Computed values

Task: estimate the HSE06 result for CuHf₃V₈O₂₄ in P1̄, No. 2.
Answer: formation energy per atom -2.69 eV per atom

Task: estimate the DD-r2SCANH result for Ca₃(PO₄)₂ (TCP) in P2₁/c, No. 14.
Answer: offset of the lowest direct gap above the band gap computed with DD-r²SCANH 0.17 eV

Q: What does r2SCAN+rVV10 give for Bi₂O₂S (bismuth oxysulfide) in Pnnm, No. 58?
A: The bulk modulus B0 is 67 GPa.

Q: What does r2SCAN+rVV10 give for a (010) slab of Cs₂SiP₂ in Ibam, No. 72?
A: The ionisation energy is 1.98 eV.

Q: What does r2SCAN+rVV10 give for Na₃BiO₄ in P2/c, No. 13?
A: The ρ is 5.59 g/cc, the energy relative to competing phases is -76 meV per atom and the cohesive energy of the solid is 3.74 eV per atom.

Task: estimate the r2SCAN+rVV10 result for Ge13As4Te2 in Fd-3m.
Answer: modulus of rigidity 36 GPa and Young modulus 91 GPa

Q: What does HSE06+D3 give for LiCuCdGeS₄ in I4̄, No. 82?
A: The calculated band gap is 2.65 eV.

Q: What does r2SCAN+rVV10, against HSE06's band edges give for a B dopant on a C site in C₆Cl₆ (hexachlorobenzene) in P2₁/c, No. 14?
A: The donor ionization energy ΔED from the conduction band edge is 4.33 eV, the defect acceptor level above the valence band edge is 2.22 eV, the distance of the deepest charge transition level from the closer band edge is 2.22 eV, the acceptor PL peak energy is 2.09 eV and the classical capture barrier is 7.17 eV.

Task: estimate the r2SCAN+rVV10 result for PtAlTe in P2₁/c, No. 14.
Answer: cell volume per atom 20.8 Å³ per atom

Q: What does r²SCAN give for Hf₃H₂S₂ in I4₁/acd, No. 142?
A: The ρ is 10.55 g/cc, the energy relative to competing phases is 231 meV per atom, the cohesive energy of the solid is 5.20 eV per atom and the electronic DOS g(EF) is 0.49 per eV per atom.

Task: estimate the r2SCAN+rVV10 result for Cs7Ca2H11 in C2/m.
Answer: formation energy per atom -0.39 eV per atom

Q: What does r²SCAN give for Nb₂Mo₂MnBeAlSi in Fmmm, No. 69?
A: The ρ is 7.15 g/cc, the energy relative to competing phases is 118 meV per atom, the cohesive energy of the solid is 5.25 eV per atom and the electronic DOS g(EF) is 0.52 per eV per atom.